1. amorphous ternary oxide containing indium and zinc in a mole ratio of 1 to 1, 18 O atoms (those within 4 Å of the defect) at an O vacancy with one H 2.3 Å away (charge -1; as H on metal; the missing O was bonded to 1 In and 3 Zn; the metals nearest to the vacant site are In at 1.9 Å, Zn at 2.0 Å, Zn at 2.2 Å, Zn at 2.2 Å and In at 3.0 Å): r²SCAN (remark: not checked against measurements; a learned potential made the glass; it may ionize in a larger cell; metals trap two of the electrons, and in HSE06 such forms are almost never as stable as charge +1; without the cell's charged background, about 0.2 eV higher per unit of positive charge) average defect-induced change in the initial-state O 1s binding energy of the same atoms -0.07 eV
2. amorphous ternary oxide containing indium and zinc in a mole ratio of 1 to 5, 10 O atoms (those within 4 Å of the defect) at interstitial H (charge -1; as H on metal; nearest metals Zn at 1.6 Å, Zn at 1.6 Å, Zn at 2.6 Å, Zn at 2.7 Å and Zn at 2.9 Å): r²SCAN (remark: not checked against measurements; a learned potential made the glass; the structure isn't a minimum in HSE06; usually not the lowest form at this charge; includes a lasting rearrangement of the glass; without the cell's charged background, about 0.2 eV higher per unit of positive charge) average defect-induced change in the initial-state O 1s binding energy of the same atoms -0.08 eV
3. amorphous 2:1:3 indium-gallium-zinc oxide, 11 non-hydroxyl O atoms (those within 4 Å of the defect) at interstitial H (charge -1; as a hydroxyl; nearest metals Zn at 2.5 Å, Zn at 2.6 Å, In at 2.8 Å, Ga at 3.0 Å and In at 3.2 Å): r²SCAN (remark: not checked against measurements; a learned potential made the glass; it may ionize in a larger cell; metals trap two of the electrons, and in HSE06 such forms are almost never as stable as charge +1; includes a lasting rearrangement of the glass; without the cell's charged background, about 0.2 eV higher per unit of positive charge) average defect-induced change in the initial-state O 1s binding energy of the same atoms 0.08 eV
4. amorphous In-Ga-Zn oxide (In:Ga:Zn = 1:3:6), 21 non-hydroxyl O atoms (those within 4 Å of the defect) at an O vacancy holding two H (charge +2; as one H on metal and a hydroxyl; the missing O was bonded to 2 Ga and 1 Zn; nearest metals Ga at 1.8 Å, Ga at 1.9 Å, Zn at 2.6 Å, Zn at 3.2 Å and Ga at 3.4 Å): r²SCAN (remark: not checked against measurements; a learned potential made the glass; without the cell's charged background, about 0.2 eV higher per unit of positive charge) average defect-induced change in the initial-state O 1s binding energy of the same atoms 0.20 eV
5. amorphous ternary oxide containing indium and zinc in a mole ratio of 2 to 1, 12 O atoms (those within 4 Å of the defect) at interstitial H (charge -1; as H on metal; nearest metals In at 1.9 Å, In at 2.0 Å, Zn at 2.9 Å, In at 3.1 Å and In at 3.1 Å): r²SCAN (remark: not checked against measurements; a learned potential made the glass; usually not the lowest form at this charge; without the cell's charged background, about 0.2 eV higher per unit of positive charge) average defect-induced change in the initial-state O 1s binding energy of the same atoms -0.04 eV
6. amorphous ternary oxide containing indium and gallium in a mole ratio of 1 to 5, 14 O atoms (those within 4 Å of the defect) at an O vacancy holding one H (charge -1; as H on metal; the missing O was bonded to 3 Ga; nearest metals Ga at 1.7 Å, Ga at 1.8 Å, Ga at 2.2 Å, In at 3.2 Å and Ga at 3.4 Å): r²SCAN (remark: not checked against measurements; a learned potential made the glass; metals trap two of the electrons, and in HSE06 such forms are almost never as stable as charge +1; without the cell's charged background, about 0.2 eV higher per unit of positive charge) average defect-induced change in the initial-state O 1s binding energy of the same atoms 0.02 eV
7. amorphous In2O3, 17 non-hydroxyl O atoms (those within 4 Å of the defect) at two interstitial H from a split H2 (charge 0; as one H on metal and a hydroxyl; the metals nearest to either H are In at 1.7 Å, In at 2.7 Å, In at 2.8 Å, In at 2.9 Å and In at 3.2 Å): r²SCAN (remark: not checked against measurements; a learned potential made the glass; includes a lasting rearrangement of the glass) average defect-induced change in the initial-state O 1s binding energy of the same atoms -0.01 eV
8. amorphous 10:1:1 indium-gallium-zinc oxide, 12 O atoms (those within 4 Å of the defect) at an O vacancy (charge +2; the missing O was bonded to 2 In and 1 Zn; nearest metals Zn at 1.7 Å, In at 2.5 Å, In at 2.6 Å, In at 3.4 Å and In at 3.5 Å): r²SCAN (remark: not checked against measurements; a learned potential made the glass; without the cell's charged background, about 0.2 eV higher per unit of positive charge) average defect-induced change in the initial-state O 1s binding energy of the same atoms 0.18 eV